[r2SCAN] LiLuNiSn (F-43m): directionally averaged hole effective mass (harmonic mean) = 0.256 m₀
[MVS] POBr3 (Pmn2_1, No. 31), lattice parameters set to POCl3 values: directionally averaged hole effective mass (harmonic mean) = 1.546 m₀
[PBEsol] Li2SiWO6 (R3, No. 146) (remark: doubtful: two programs disagree under PBEsol): directionally averaged hole effective mass (harmonic mean) = 1.794 m₀
[LDA] HfSnPt2S8 (P2/m) (remark: doubtful): directionally averaged hole effective mass (harmonic mean) = 1.301 m₀
[r2SCAN] Y2ScInN4 (Pmmm): directionally averaged hole effective mass (harmonic mean) = 0.437 m₀
[r2SCAN] In2GaN3 (P3m1), on the lattice of In2AlN3: directionally averaged hole effective mass (harmonic mean) = 0.205 m₀
[r2SCAN] SnIn2SrO6 (R-3, No. 148) (remark: doubtful): directionally averaged hole effective mass (harmonic mean) = 2.319 m₀
[HISS] C4H10N2O4 (Pccn, No. 56), +2% (010) biaxial strain (remark: doubtful): directionally averaged hole effective mass (harmonic mean) = 2.987 m₀
[LDA] GaIrTiBe (F-43m, No. 216): directionally averaged hole effective mass (harmonic mean) = 0.547 m₀
[r2SCAN+D3(BJ)] Kr (P6_3/mmc, No. 194), pressure: 2 GPa: directionally averaged hole effective mass (harmonic mean) = 1.469 m₀
[TASK] La2S2HF (P-6m2): directionally averaged hole effective mass (harmonic mean) = 1.065 m₀
[r2SCAN] CdSrBa2Te4 (Imma, No. 74), Imma-ordered, unlike-pair fraction 62%: directionally averaged hole effective mass (harmonic mean) = 0.394 m₀, ΔE vs. P2/m order = 10.55 meV/atom
[PBEsol] zircon VGdO4, +1.5% (100) biaxial strain (remark: doubtful): directionally averaged hole effective mass (harmonic mean) = 5.068 m₀
[LDA] ordered CdS0.6Se0.4 (Cm, No. 8): directionally averaged hole effective mass (harmonic mean) = 0.172 m₀
[r2SCAN+rVV10] C2H4P4 (Cc, No. 9): directionally averaged hole effective mass (harmonic mean) = 2.431 m₀
[HLE17] ZnMg3Se2Te2 (R3m, No. 160): directionally averaged hole effective mass (harmonic mean) = 0.501 m₀
[r2SCAN] ordered Mg0.125Zn0.875O (Cm, No. 8): directionally averaged hole effective mass (harmonic mean) = 0.681 m₀
[PBEsol] PbLaCsF6 (P31c, No. 159), P3-ordered, unlike-pair fraction 100% (remark: doubtful): directionally averaged hole effective mass (harmonic mean) = 8.482 m₀
[LDA] GaB4As3PSb (P1), at 12 GPa: directionally averaged hole effective mass (harmonic mean) = 0.239 m₀
[r2SCAN+D3(BJ)] C26H10F2N4S2 (P-1, No. 2) (remark: doubtful: the cell isn't fully relaxed): directionally averaged hole effective mass (harmonic mean) = 2.025 m₀
[r2SCAN] trirutile-type TiLi2F6, +2.4% (100) biaxial strain: directionally averaged hole effective mass (harmonic mean) = 3.957 m₀, E_strained − E_unstrained = 2.911 meV/atom, mean in-plane normal stress in the tension-positive convention = 2.313 GPa
[r2SCAN] HgMgGe2P4 (I-4, No. 82): directionally averaged hole effective mass (harmonic mean) = 0.275 m₀, median of the optical transition energies = 3.971 eV
[HSE06+D3] C2H9N4O4P (Cc, No. 9), pressure: 3 GPa (remark: doubtful): directionally averaged hole effective mass (harmonic mean) = 5.008 m₀
[r2SCAN] SnTiMg4O8 (P-1, No. 2), -0.5% (001) biaxial strain (remark: doubtful): directionally averaged hole effective mass (harmonic mean) = 2.156 m₀
[LDA] K2TeO2F4 (I4/m, No. 87) (remark: doubtful): directionally averaged hole effective mass (harmonic mean) = 7.347 m₀
[r2SCAN+rVV10] Sc2Mg3O6 (R3m, No. 160): directionally averaged hole effective mass (harmonic mean) = 1.399 m₀
[r2SCAN] CaAg2GeS3Se (P21): directionally averaged hole effective mass (harmonic mean) = 0.732 m₀
[r2SCAN+rVV10] NbCrBa2O6 (Fm-3m, No. 225) (remark: not the ground state; doubtful): directionally averaged hole effective mass (harmonic mean) = 2.886 m₀
[rSCAN] ScYCs2O4 (P-3m1, No. 164): directionally averaged hole effective mass (harmonic mean) = 1.308 m₀
[r2SCAN] Mg4Cd3SSe6 (Cm, No. 8) (remark: doubtful): directionally averaged hole effective mass (harmonic mean) = 0.502 m₀
[PBEsol] ordered Hg0.6Zn0.4S (I-4m2, No. 119) (remark: doubtful: the gap is so narrow that the bands may be inverted): directionally averaged hole effective mass (harmonic mean) = 0.088 m₀
[LDA] CH7N7O4 (Pc), -2% biaxial strain in the (001) plane (remark: doubtful): directionally averaged hole effective mass (harmonic mean) = 3.818 m₀